Simulation summary

Calculations on H migration by the interstitial mechanism in VN in P-6m2 (no tunneling, in the slowest direction, within the (001) plane) with RPBE + harmonic transition-state theory on rescaled r2SCAN geometries and vibrations (remark: not checked against measurements) yield a log10 of the diffusion coefficient in m²/s at 100 °C of -28.6, a log10 of the diffusion coefficient in m²/s at 400 °C of -18.3, a log10 of the diffusion coefficient in m²/s at 800 °C of -13.6, an apparent activation energy of the diffusion coefficient at 400 °C of 1.72 eV and a log10 of the diffusion pre-exponential factor D0 (m²/s) at 400 °C of -5.5.
Calculations on a Zn atom (bonded to 4 O at 1.95 to 2.14 Å) in a-InZnO (In:Zn = 1:3) (quenched structure 1, no defects) with LAK on r2SCAN geometries (remark: such values missed their lab check; a learned potential made the glass) yield a nuclear quadrupole coupling constant C_Q of ⁶⁷Zn of 21.3 MHz.
With r2SCAN+rVV10 with HSE06 band edges, we obtain for the W(As) defect in arsenic selenide in C2/m, #12 (4i site, CN = 6 (Se), d_avg = 2.68 Å, optimal growth limit for incorporation, with μ_W − μ_W(elemental) = -1.43 eV and μ_As − μ_As(elemental) = 0 eV) (remark: not checked against measurements) a defect formation energy at the valence band maximum (q = -3) of 4.35 eV, a defect formation energy at the valence band maximum (q = -4) of 5.34 eV and an E_form (EF at midgap) of 1.53 eV.
With r2SCAN-D4//PBE0-D3(BJ), we obtain for the gas-phase reaction ZnMe(SH) → ZnMe + SH (remark: not checked against measurements) a DH_298 (bond dissociation enthalpy) of 356.0 kJ/mol.